First-principles data

| Compound | Space group | System | expt. | Functional | Remark | Result |
|---|---|---|---|---|---|---|
| Ni2WO5 | P-1 | - | - | r2SCAN+U | - | formation energy from the elements -1.74 eV atom⁻¹ |
| barium palladium silicide BaPd3Si5 | No. 38 | - | - | r2SCAN meta-GGA | - | atomic volume 18.8 Å^3/atom |
| Na4CrF6 | P4/mmm | - | - | r2SCAN+U | - | formation energy from the elements -2.56 eV atom⁻¹ |
| NbAsO3 | No. 2 | - | - | r2SCAN+rVV10 | - | atomic volume 14.2 Å^3/atom |
| manganese iridium copper telluride Mn3IrCu3Te | No. 12 | - | - | r2SCAN meta-GGA | - | crystal density 9.74 g/cm³; formation energy ΔEcp relative to the most competing phases 361 meV atom⁻¹; cohesive energy of the solid 3.79 eV atom⁻¹; total DOS at the Fermi energy 0.44 per eV per atom |
| rhombohedral Bi2Se3 | - | - | Bi2Se3 (R-3m): Young's modulus = 58.6 GPa (film, polycrystalline, (00l)-textured, nanoindentation) | r2SCAN+D4 | - | shear elastic modulus 19 GPa; E 47 GPa |
| CaMgRe2O6 | Pmc21 | - | - | HSE06 hybrid DFT | - | calculated bandgap 2.58 eV |
| manganese fluoride MnF3 | No. 19 | - | - | r2SCAN+U | - | calculated bandgap 1.31 eV |
| AlSbO3S | No. 2 | - | - | r2SCAN+rVV10 | - | atomic volume 16.3 Å^3/atom |
| Li-Mn-Pt-Sn compound LiMnPtSn | No. 216 | - | - | r2SCAN meta-GGA | - | max. atomic moment 4.09 Bohr magnetons; magnetisation μ0M 0.75 T; absolute value of the spin polarization at EF 19 %; energy of the lowest non-ferromagnetic order relative to the ferromagnetic state 43 meV per magnetic atom |
| titanium manganese gallium silicide Ti6Mn9Ga2Si | No. 166 | - | - | r2SCAN meta-GGA | - | atomic volume 14.2 Å^3/atom |
| La12Cu5AlSi3S28 | P3 | - | - | rev-vdW-DF2 | - | atomic volume 21.9 Å^3/atom |
| MoSiO5 | No. 128 | - | - | r2SCAN+rVV10 | - | crystal density 3.54 g/cm³; formation energy ΔEcp relative to the most competing phases 50 meV atom⁻¹; cohesive energy of the solid 6.04 eV atom⁻¹ |
| erbium chromium cobalt silicide ErCrCoSi2 | No. 129 | (101) face | - | r2SCAN meta-GGA | - | surface energy γ 1.83 J m-2 |
| sodium mercury germanide Na2HgGe | No. 63 | (001) face | - | r2SCAN+rVV10 | - | surface energy γ 0.67 J m-2 |
| calcium magnesium oxide Ca2MgO3 | No. 10 | - | - | r2SCAN meta-GGA | - | atomic volume 13.2 Å^3/atom |
| Ti-W compound TiW7 | No. 123 | (312) face | - | r2SCAN meta-GGA | - | surface energy γ 3.66 J m-2 |
| strontium aluminum phosphide Sr3Al5P | No. 59 | - | - | r2SCAN meta-GGA | - | formation energy from the elements -0.51 eV atom⁻¹ |
| Cu2MnFeIn2O8 | No. 11 | - | - | r2SCAN+U | - | crystal density 6.06 g/cm³; formation energy ΔEcp relative to the most competing phases 30 meV atom⁻¹ |
| Mn5CP2 | No. 12 | - | - | r2SCAN+rVV10 | the magnetic order is undecided | max. atomic moment 3.08 Bohr magnetons; magnetisation μ0M 1.60 T; absolute value of the spin polarization at EF 21 %; energy of the lowest non-ferromagnetic order relative to the ferromagnetic state 4 meV per magnetic atom |
| Sm-Mo-Fe compound SmMo2Fe10 | No. 71 | - | - | r2SCAN meta-GGA | - | shear elastic modulus 73 GPa; E 190 GPa |
| thorium hafnium oxide Th3HfO8 | No. 221 | - | - | r2SCAN meta-GGA | - | crystal density 10.16 g/cm³; cohesive energy of the solid 7.89 eV atom⁻¹ |
| cesium copper magnesium fluoride Cs3Cu5Mg3F24 | No. 8 | - | - | r2SCAN+U | - | turn angle per unit length of the magnetic spiral 450 ° per nm; pitch length of the magnetic spiral 8 Å; departure from collinearity between the closest mutually rotated neighbouring moments in the spiral 67 ° |
| La4MgMo2O12 | P-1 | - | - | r2SCAN+U | - | shear elastic modulus 53 GPa; E 137 GPa |
| CuMnRh2O5 | P-6m2 | - | - | r2SCAN+U | - | stabilisation energy of the lowest-energy order found (collinear or non-collinear) with respect to the candidate's own magnetic order 26.1 meV per magnetic atom; frozen-geometry noncollinear (NCL) energy gain 19.3 meV per magnetic atom; angle between the closest noncollinear magnetic moments 120 °; noncollinear stabilization energy relative to the most stable collinear configuration 18.6 meV per magnetic atom; energy gain of noncoplanar order over the lowest coplanar or collinear state 0.0 meV per magnetic atom; μ₀M (noncollinearity allowed) 0.00 T |
| Ca-Co-Cu compound CaCo3Cu5 | No. 156 | - | - | r2SCAN meta-GGA | - | formation energy from the elements -0.04 eV atom⁻¹ |
| Pd2S | P41212 | - | - | r2SCAN+rVV10 | - | calculated bandgap 0.00 eV |
| Cs3(CN)2Cl | P-3m1 | - | - | r2SCAN meta-GGA | - | atomic volume 28.2 Å^3/atom |
| PtSiO4 | No. 166 | - | - | r2SCAN meta-GGA | - | atomic volume 11.4 Å^3/atom |
| sodium copper manganese selenide NaCuMn3Se4 | No. 215 | (211) face | - | r2SCAN meta-GGA | - | surface energy γ 0.48 J m-2 |
| L21 Co2TiGe | - | (211) face | - | r2SCAN meta-GGA | - | surface energy γ 2.48 J m-2 |
| zinc molybdenum oxide ZnMo2O5 | No. 156 | - | - | r2SCAN meta-GGA | - | crystal density 6.37 g/cm³; formation energy ΔEcp relative to the most competing phases 13 meV atom⁻¹; cohesive energy of the solid 5.37 eV atom⁻¹ |